orthorhombic BaAu (101) surface (#63) by r²SCAN → WF 2.33 eV
BaPd5 (P6/mmm), (11-21) surface by r²SCAN → WF 3.92 eV
tetragonal LuTi2Ni4Pd5 (113) surface (#123), non-spin-polarized by r²SCAN → WF 4.58 eV
rhombohedral Y2RuIr3 (01-15) surface (#166) by r²SCAN → WF 3.84 eV
tetragonal Hf2ReIr (311) surface (#123) by r²SCAN → WF 3.72 eV
cubic NaTi4S8 (110) surface (#216) by r²SCAN → WF 5.60 eV
tetragonal Zr5In7Ga5Sn3 (112) surface (#87) by r²SCAN → WF 4.06 eV
tetragonal VW4Ge2Si (110) surface (#140) by PBEsol → WF 4.77 eV